Formula; Symmetry; Method; Result
Sr6NiAu2; R-3, #148; r2SCAN; local magnetic moment on Ni 0.15 μB
La2Pd3CuP4; P-4m2; r2SCAN; formation energy -1.00 eV per atom
Mn2Fe3Nb(PO4)6; R3, #146; r2SCAN+U; single-crystal elastic constant C15 -2.2 GPa
KNaSe; Pnma, #62; r2SCAN+rVV10 shifted to the HSE06 gap; "optical absorption edge at 1 μm⁻¹ (direct transitions only) 3.17 eV; calculated offset of the absorption onset above the band gap 0.06 eV; optical absorption edge at 10 μm⁻¹ (direct transitions only) 4.08 eV; direct optical absorption coefficient α at λ = 589 nm 0.00 per μm; ideal solar cell efficiency for a 0.5 μm thick absorber with direct absorption only 3.0 %"
RuRhIn2; Fm-3m; r2SCAN; "400–700 nm absorption cross section per volume of a sphere in water in the small-particle limit 17 μm²/μm³; 700–1350 nm absorption cross section per volume of a sphere in water in the small-particle limit 8.1 μm²/μm³"
C6S4I4; P-1, #2; HSE06; calculated band gap E_g 1.87 eV
TaNiRhCu; I-4m2, #119; r2SCAN; "real relative permittivity (n² − k²) at 633 nm 12; imaginary permittivity ε″ at 633 nm 25"
La3Mg4Sn4; Immm; r2SCAN; "saturation magnetic polarisation J_s 0.027 T; spin polarisation at the Fermi level 29 %"